DFT results

Task: estimate the r2SCAN+D3(BJ) result for Al3AgAs2Te2 (space group P-4m2) ((100) biaxial strain, ε = -1.6%) (remark: doubtful).
Answer: one-third of the trace of the high-frequency dielectric tensor 8.011 and directionally averaged long-wavelength refractive index 2.830

Task: estimate the PBE0 result for Tl2NiBr5 (space group I4mm).
Answer: total magnetic moment per atom 0.12 μB/atom

Q: What does DFT (LDA) give for IrTiAs (space group P-62m)?
A: The calculated E_gap is 0.00 eV.

Q: What does SG4 give for Pb3Hg5S6Se2 (space group P3m1) (on the lattice of Cd3Hg5S6Se2)?
A: The calculated E_gap is 0.00 eV.

Q: What does DFT (LDA) give for V2LaSi2C (space group P4/mmm) (remark: without LO-TO splitting)?
A: The highest Γ-point phonon frequency is 636 1/cm.

Task: estimate the optB88-vdW result for ZnRhV (space group P4/nmm) ((001) biaxial strain, ε = -1%) (remark: doubtful: the average over energy may be far from the value at the Fermi level itself, and can even change the other way).
Answer: DOS near EF (about ±0.2 eV) 0.667 states/eV per atom

Task: estimate the DFT-PBEsol result for Cs3H2F (space group Immm) ((001) biaxial strain, ε = -0.75%).
Answer: εs 10.0

When La2S3 (phase not stated) is measured, the density is 4.91 g/cm³ (284 K).
Task: estimate the DFT (r2SCAN) result for lanthanum sulfide (La2S3) (space group R-3c).
Answer: density ρ 4.167 g/cm^3, average nearest-neighbor distance 2.866 Å, unit-cell parameter a 7.362 Å, c-axis length 19.05 Å and average distance from the S site to its 4 nearest neighbors 2.905 Å